Computed values

When the gas-phase reaction Co(MeCp)(cod) → Co(MeCp) + cod (cod: 1,5-cyclooctadiene) is calculated with PBE0-D3(BJ), the shortest Co-C bond to the ligand that leaves, measured in the reactant before dissociation is 1.994 Å, the d_max(Co-C) to the leaving ligand in the reactant is 2.003 Å, the total Wiberg-Mayer bond order to the leaving ligand is 1.91, the net charge on the dissociating ligand in the undissociated reactant from Bader analysis is -0.33 e and the electronic dissociation energy to unrelaxed fragments is 391 kJ mol⁻¹. When the gas-phase reaction Co(C5Me5)2 → Co(C5Me5) + C5Me5 is calculated with PBE0-D3(BJ), the shortest Co-C bond to the ligand that leaves, measured in the reactant before dissociation is 2.060 Å, the d_max(Co-C) to the leaving ligand in the reactant is 2.127 Å, the total Wiberg-Mayer bond order to the leaving ligand is 1.17, the net charge on the dissociating ligand in the undissociated reactant from Bader analysis is -0.36 e and the electronic dissociation energy to unrelaxed fragments is 407 kJ mol⁻¹.